LiMoOsAl (F-43m), Cd substituting for Al, 1 in 8 / HSE06 / DOS within ~0.4 eV of E$_F$: 0.262 states/eV per atom
HfW$_3$Mo$_4$N$_8$ (Pm, No. 6), C-on-N substitution (C$_{\mathrm{N}}$) (site 5 of 8), 12.5% C doping / TM / DOS within ~0.4 eV of E$_F$: 0.373 states/eV per atom